Calculated properties

calcium lanthanum germanide Ca2La3Ge3 in P6_3/mcm, hexagonal
functional: r2SCAN
rms Fermi velocity: 3.42 10⁵ m/s

Fe-Cu compound FeCu3 in P4/mmm, tetragonal
functional: r2SCAN
rms Fermi velocity: 3.51 10⁵ m/s
majority-minus-minority spin difference in the squared Drude plasma frequency Δ(ω_p²): 0.0 eV²

PbSiP in P-3m1, trigonal
functional: r2SCAN
rms Fermi velocity: 8.78 10⁵ m/s
difference between the largest and smallest ωp from the r²SCAN meta-GGA: 3.68 eV

iron gold nitride Fe3AuN in Pm-3m, cubic
functional: r2SCAN
rms Fermi velocity: 3.18 10⁵ m/s
majority-minus-minority spin difference in the squared Drude plasma frequency Δ(ω_p²): 2.1 eV²